Computed values

When NaBiCuTaO6 [R3] is calculated with HSE06, the calculated band gap is 1.91 eV.
We ran r2SCAN+U on InWO4 [Cmmm] and found that its calculated band gap is 2.06 eV.